At the TASK level, interstitial H near the interface of Al2O3 on As-terminated In0.5Ga0.5As(001) (9.2 Å into the In0.5Ga0.5As from interface 1, the upper As-terminated (001) face of In0.5Ga0.5As against Al2O3, bonded to 1 As + 1 In at charge +1, bonded to 1 Ga at charge -1) (remark: one site in one model; shallow levels aren't counted; its depth differs with its charge) shows a stable charge with the Fermi level at the VBM of In0.5Ga0.5As of 1 e and a stable charge with the Fermi level at the CBM of In0.5Ga0.5As of -1 e.